DFT results

formula, symmetry, method, N(E) within ~0.4 eV of EF [states/eV per atom]
Li (lithium), No. 71, HSEsol, 0.390